DFT results

At the TASK level, interstitial H near the interface of HfO2/SiO2 on Si(110) (6.5 Å into the Si from interface 1, the upper (110) face of Si against SiO2, bonded to 2 Si at charge +1, bonded to 1 Si at charge -1) (remark: one site in one model; shallow levels aren't counted) shows a most stable defect charge state with the Fermi energy at the top of the silicon valence band of 1 e and a q at E$_F$ = E$_{CBM}$ of Si of -1 e.

According to r2SCAN meta-GGA, an O vacancy with added F near the interface of SiO2 on Si(001) (model 2) (0.8 Å into the Si from interface 1) (remark: one site in one model; shallow levels aren't counted; the passivant doesn't stay bonded at the defect) has a most stable defect charge state with the Fermi energy at the top of the silicon valence band of 1 e and a q at E$_F$ = E$_{CBM}$ of Si of -1 e.